an orthorhombic Ba$_2$Cu$_3$O$_5$(010) slab in Immm (t$_{film}$ = 3.9 Å) was studied in BEEF-vdW (remark: doubtful: it includes the strain energy of another functional's geometry), where its γ$_{surf}$ equals 0.6 J/m^2. Within DFT-LDA, a neutral carbon self-interstitial in cubic Ni$_6$In$_2$C in Fm-3m (36-atom supercell, referenced to the pure elements) (remark: doubtful: it includes the strain energy of another functional's geometry) is found to have an E$_{form}$ of 0.7 eV. A selenium substitutional on oxygen in trigonal SrRu$_2$O$_6$ in P-31m (1 in every 18 substituted) was studied in PBEsol+DMFT, where its maximum long-time d-shell magnetic moment in the paramagnetic phase equals 0.876 Bohr magnetons and its maximum instantaneous local moment of a d shell equals 1.885 Bohr magnetons. Within DFT (PBEsol), hexagonal CaAuAs in P6$_3$mc is found to have an average volume per atom of 22 Å³ per atom. Within HSE06 hybrid DFT, a (001) film of Hf2Ta3 (about 9 Å thick ({433} on the underlying cubic axes), with Ti for the outermost Hf) is found to have an E$_{vac}$ − E$_F$ of 3.6 eV. monoclinic Zr$_2$Ti$_3$Ni$_2$ in C2/m was studied in DFT (PBEsol), where its electronic density of states near the Fermi level (within about 0.2 eV) equals 1.211 states/eV per atom, its polycrystalline shear modulus in the Voigt-Reuss-Hill approximation equals 35.22 GPa, its E$_{VRH}$ equals 97.12 GPa, its polycrystalline Poisson's ratio ν (Hill average) equals 0.379, its v$_L$ (polycrystal) equals 5.325 km s⁻¹ and its v$_t$ (polycrystal) equals 2.353 km s⁻¹. Within SevenNet-l3i5+D3(BJ) (machine-learned potential), Rb2NaZrOF5 in I4mm is found to have an elastic stiffness coefficient c$_{44}$ of 21.51 GPa, a polycrystalline Poisson's ratio ν (Hill average) of 0.265, a v$_L$ (polycrystal) of 4.197 km s⁻¹, a v$_t$ (polycrystal) of 2.372 km s⁻¹ and an elastic-constant Debye temperature T$_D$ of 305.5 K. Ti3Se4 in C2/m was studied in r2SCAN meta-GGA, where its minimum distance between any two atoms equals 2.521 Å. A neutral sodium vacancy in rhombohedral RbNa$_2$Au$_3$Bi$_2$ in R-3m (supercell size: 32 atoms) was studied in HSE06 hybrid DFT, where its theoretical maximum bandgap in the neighbourhood of the Fermi energy equals 0.487 eV and its theoretical energy gap between occupied and unoccupied states equals 0.000 eV. Within DFT-LDA, a neutral oxygen vacancy (site 1 of 2) in cubic silicon dioxide (SiO$_2$) in Im-3m (supercell size: 24 atoms) is found to have a theoretical maximum bandgap in the neighbourhood of the Fermi energy of 5.121 eV and a theoretical energy gap between occupied and unoccupied states of 5.121 eV. As measured, undoped SiO2 (amorphous) has a band gap of 8.8 eV (photoconductivity threshold taken as the gap). trigonal YIr$_2$O$_6$ in P-31m was studied in DFT-LDA (remark: not the ground state; doubtful: it includes the strain energy of another functional's geometry), where its ΔE$_f$ equals -1.9 eV per atom. A phosphorus substitutional on tellurium in tetragonal CuCo$_2$Te$_4$ in I4$_1$/amd (1 in every 16 substituted) was studied in r2SCAN meta-GGA, where its electronic density of states near the Fermi level (within about 0.4 eV) equals 0.359 states/eV per atom. Within HSE06 hybrid DFT, a hexagonal Nb$_2$CuAl$_3$(10-10) slab in P6$_3$/mmc (t$_{film}$ = 13.3 Å) is found to have an E$_{vac}$ − E$_F$ of 4.2 eV. Within r2SCAN+SOC, a neutral lanthanum self-interstitial in rhombohedral La$_2$Co$_2$Si in R-3m (35-atom supercell, referenced to the pure elements) (remark: doubtful: it includes the strain energy of another functional's geometry) is found to have an E$_{form}$ of 1.0 eV. Within rev-vdW-DF2, orthorhombic TaW$_3$S$_4$Se$_4$ in Imm2 is found to have an electronic density of states near the Fermi level (within about 0.4 eV) of 0.285 states/eV per atom. an orthorhombic MoCoNi$_2$(001) slab in Cmcm (t$_{film}$ = 6.2 Å) was studied in r2SCAN meta-GGA, where its mean nearest-neighbour (NN) spacing equals 2.441 Å, its geometric slab thickness excluding atomic radii equals 4.087 Å and its minimum distance between any two atoms equals 2.421 Å.